Formula, Space group, System, experiment, Method, Remark, Result
pre-perovskite PbTiO3, I4/m, at 20 GPa, -, r2SCAN, -, volumetric strain -17.43 %
In3BN2Sb2, Pm, -, -, rVV10, -, D(E) averaged from about 0.2 eV below to about 0.2 eV above E_F 0.200 states/eV per atom
Ta2Nb4As3Bi3, "Cm, no. 8", -, -, PET-OMAD-S (machine-learned potential), -, frequency of the lowest Γ-point optical mode (negative values denote imaginary frequencies) 64.85 1/cm
Sn3NiPd12, "P4/mmm, no. 123", -, -, PBEsol, -, unit-cell edge length a 3.960 angstrom; c 15.48 angstrom; crystallographic density D_x 11.57 g/cm3; average distance from each atom to its closest neighbor 2.749 angstrom
Hg2CdMgTe4, "R3m, no. 160", -, -, PET-MAD-S 1.6+D3(BJ) (machine-learned potential), -, formation energy per atom -0.50 eV/atom
Bi5InMg2, "I4/mmm, no. 139", -, -, PBEsol, -, atomic volume 28.0 Å³/atom
TaFeTe2, P3m1, spins parallel, -, rVV10, -, unit-cell edge length a 4.107 angstrom; c 6.820 angstrom; crystallographic density D_x 8.202 g/cm3; average distance from each atom to its closest neighbor 2.570 angstrom
TiGaInScO6, "R3, no. 146", -, -, PBEsol+SOC, -, magnetization M 0.09 Bohr magnetons per atom
TaW3Si8, C2/m, -, -, PET-OMAD-S (machine-learned potential), -, atomic volume 13.6 Å³/atom
PtAg4, "R-3m, no. 166", -, -, PBEsol, -, C33 222.8 GPa; C44 32.36 GPa; ν (Hill average) 0.366; longitudinal sound velocity v_l (polycrystalline) 4.000 km/s; transverse wave speed c_T in a polycrystalline solid 1.837 km/s; Debye characteristic temperature from elastic data 243.8 K
C2N4O4Te3, C2/c, +1% uniaxial strain along [100], -, HSE06+D3, -, longest N–X distance (X = first-shell neighbor) 1.897 angstrom
Sn3V2S2Se8, "P3m1, no. 156", in the unit cell of Ta2Sn3S2Se8, -, r²SCAN+rVV10, -, average distance from each atom to its closest neighbor 2.599 angstrom; mean V-site bond distance (CN = 6) 2.533 angstrom
BaLaS2Br, P4/nmm, -, -, PET-MAD-S 1.6 (machine-learned potential), -, G_VRH 17.81 GPa; Young's modulus (Voigt–Reuss–Hill average) 45.51 GPa; C11 55.05 GPa; C12 28.62 GPa; C13 18.84 GPa; C33 64.62 GPa
SrZnYTaO6, F-43m, -, -, SCAN+rVV10, -, formation energy per atom -2.97 eV/atom
C22H12N2O2S, "P-1, no. 2", pressurized to 2 GPa, -, HSE06+D3(BJ), doubtful, electron effective mass m* 3.87 m₀
CrSrO2, "P4/mmm, no. 123", -, -, PBEsol, not the ground state, crystallographic density D_x 5.371 g/cm3; average distance from each atom to its closest neighbor 2.108 angstrom; unit-cell edge length a 3.874 angstrom; c 3.535 angstrom; mean Cr-site bond distance (CN = 4) 1.937 angstrom
Ni14PtFe, "Amm2, no. 38", "(100) biaxial strain, ε = -2.25%", -, PBEsol, -, atomic volume 10.5 Å³/atom
Zn4S2SeTe, "Pm, no. 6", "(001) biaxial strain, ε = -2.4%", -, GW (G₀W₀@r²SCAN), -, calculated E_g^dir 1.826 eV
MnAgTe2, "Cm, no. 8", -, -, MACE-MPA-0 (machine-learned potential), doubtful, B_0 42 GPa
Sc2Y3SiTe5, "C2/m, no. 12", "(010) biaxial strain, ε = +0.8%", -, PET-OMat-S (machine-learned potential), -, atomic volume 30.0 Å³/atom
molybdenum disulfide (MoS2), "P-6m2, no. 187", -, "MoS2 (hexagonal, P63/mmc): refractive index = 4.7 (at 589 nm, single value for anisotropic crystal)", evGW@r²SCAN, -, strong-absorption edge at α = 10 × 10⁴ cm⁻¹ 2.490 eV; reflectance at 589 nm 34.46 %; index of refraction n for 589 nm light 3.843; index of refraction n for 193 nm light 2.607; extinction coefficient at 193 nm 2.529
K2GeBr4, "I4/mmm, no. 139", -, -, PET-MAD-S 1.6 (machine-learned potential), -, C44 5.85 GPa; ν (Hill average) 0.298; longitudinal sound velocity v_l (polycrystalline) 3.101 km/s; transverse wave speed c_T in a polycrystalline solid 1.662 km/s; Debye characteristic temperature from elastic data 168.9 K
Cd4HgSe2Te3, R3m, -, -, HSE06, -, unit-cell edge length a 4.526 angstrom; c 55.41 angstrom; crystallographic density D_x 6.037 g/cm3; average distance from each atom to its closest neighbor 2.736 angstrom; minimum first-shell coordination distance d_min of Se 2.664 angstrom; longest Se–X distance (X = first-shell neighbor) 2.723 angstrom
TiRu3, I4/mmm, -, -, r2SCAN, -, B_0 266 GPa
SnNi9Fe2, "P4/mmm, no. 123", -, -, PBEsol, -, G_VRH 93.84 GPa; Young's modulus (Voigt–Reuss–Hill average) 244.7 GPa; C11 296.7 GPa; C12 162.2 GPa; C13 168.1 GPa; C33 279.6 GPa
CH3N3O2Se, "P-1, no. 2", "(010) biaxial strain, ε = -0.8%", -, r²SCAN+D3(BJ), -, atomic volume 11.5 Å³/atom
Ti2HfMoC4, C2/m, -0.75% biaxial strain in the (001) plane, -, PBEsol+DMFT, -, largest long-lived d-shell local moment in the paramagnetic state 0.099 μB; highest instantaneous on-site magnetic moment of the d electrons 1.726 μB; mass enhancement m*/m 1.065
CoPtNi2Si4, I4mm, -, -, PBEsol, -, crystallographic density D_x 8.427 g/cm3; average distance from each atom to its closest neighbor 2.305 angstrom; unit-cell edge length a 3.670 angstrom; c 14.16 angstrom; mean distance between the Si site and its first-shell neighbors 2.664 angstrom
Cd6OTe5, P3m1, -, -, PBEsol, -, atomic volume 31.1 Å³/atom
Cd4MgSe2Te3, "R3m, no. 160", -, -, MACE-MPA-0 (machine-learned potential), -, formation energy per atom -0.62 eV/atom
paratellurite (tellurium dioxide), -, "(001) biaxial strain, ε = +2%", "unstrained TeO2 (α, P41212): optical gap = 3.75 eV", PBEsol, -, calculated E_g 2.74 eV
calcium strontium orthosilicate (SrCaSiO4), "Cmcm, no. 63", -, -, HSE06, doubtful: it includes the strain energy of another functional's geometry, formation energy per atom -2.96 eV/atom